LiB (P6₃/mmc) / r2SCAN+rVV10 / formation energy -0.20 eV per atom
VCrO₃F (P1) / r2SCAN+U / formation energy -2.53 eV per atom
W2ReCN2 (P4/mmm) / r2SCAN / formation energy 0.03 eV per atom
NbHfSi₄ (P6₂22) / r2SCAN / formation energy -0.51 eV per atom
froodite (Bi₂Pd) / PBE / formation energy -0.24 eV per atom
BiPbAsTe (R3m) / r2SCAN+rVV10 / formation energy -0.22 eV per atom
In₂Ba₃O₅I₂ (I4/mmm) / PBE / formation energy -2.00 eV per atom
Ni₄Zr₃Ge₄ (Immm) / r2SCAN / formation energy -0.76 eV per atom
YCoGa5 (P4/mmm) / PBE / formation energy -0.46 eV per atom
Sn₂Pt₂NbSc (I4̄2d) / r2SCAN / formation energy -0.96 eV per atom
AlLiS₂ (I4̄2d) / HSE06 / formation energy -1.43 eV per atom
SnPtFe (Amm2) / PBE / formation energy -0.13 eV per atom
AlInSrSe₄ (Ama2) / r2SCAN+rVV10 / formation energy -1.33 eV per atom
MoSrO₄ (P4/nbm) / r2SCAN / formation energy -2.73 eV per atom; vs observed: MoSrO4 (tetragonal, I41/a): formation enthalpy -1559 kJ/mol
Sc2VGaC2 (P-6m2) / r2SCAN / formation energy -0.57 eV per atom
K₂C₃O₇ (C2) / r2SCAN / formation energy -1.62 eV per atom
Al₈IrFe₄ (I4/mmm) / r2SCAN / formation energy -0.37 eV per atom
U2SbN2 (I4/mmm) / r2SCAN / formation energy -1.49 eV per atom
VMnMgTe₃ (P6̄c2) / r2SCAN / formation energy -0.72 eV per atom
Fe₂BaSi₂O₈ (P321) / r2SCAN+U / formation energy -2.64 eV per atom
Rh₄Li₃O₈ (R3̄m) / r2SCAN / formation energy -1.29 eV per atom
Cs₂SiN₂ (Ibam) / r2SCAN / formation energy -0.62 eV per atom
NbTl₂OF₅ (I4mm) / r2SCAN+rVV10 / formation energy -2.70 eV per atom
LaTlO₂ (R3̄m) / r2SCAN+rVV10 / formation energy -2.48 eV per atom